Calculated properties

r2SCAN gives monoclinic NbInO4 (P21/c) a mean In-site bond distance (CN = 6) of 2.172 angstrom.

PBEsol predicts that monoclinic In2GeTe4 (C2/m) has a mean In-site bond distance (CN = 6) of 3.007 angstrom.

r2SCAN predicts that monoclinic BiIn2YSeS3 (Pm) has a mean In-site bond distance (CN = 6) of 3.333 angstrom.

PBEsol predicts that monoclinic ScGe2InSeS4 (Cm) has a mean In-site bond distance (CN = 6) of 2.681 angstrom.

r2SCAN gives cubic TaInF6 (Fm-3m) (remark: doubtful: two programs disagree under PBEsol) a mean In-site bond distance (CN = 6) of 2.777 angstrom.

r2SCAN gives monoclinic InAlSi2O7 (C2) a mean In-site bond distance (CN = 6) of 2.218 angstrom.

r2SCAN+D3(BJ) gives monoclinic In3BiSe6 (Pm) a mean In-site bond distance (CN = 6) of 2.846 angstrom.

HSE06+D3 gives RhInBr6 (C2) a mean In-site bond distance (CN = 6) of 2.682 angstrom.

r2SCAN predicts that monoclinic In3Na2Br5 (C2/m) has a mean In-site bond distance (CN = 6) of 3.307 angstrom.

HSE06 predicts that monoclinic ordered In2Se2.5S0.5 (Pm) has a mean In-site bond distance (CN = 6) of 2.804 angstrom.

r2SCAN+D3(BJ) gives monoclinic InSbSeTe2 (C2/m) a mean In-site bond distance (CN = 6) of 2.890 angstrom.

r2SCAN predicts that monoclinic ordered MgAl1.5In0.5O4 (Cm) has a mean In-site bond distance (CN = 6) of 2.148 angstrom.

r2SCAN gives Li2InBiTe4 (P2/m) a mean In-site bond distance (CN = 6) of 3.023 angstrom.

r2SCAN predicts that monoclinic YInLi2Se4 (P2/m) has a mean In-site bond distance (CN = 6) of 2.790 angstrom.

PBEsol gives monoclinic TaInSr2O6 (C2/m) a mean In-site bond distance (CN = 6) of 2.149 angstrom.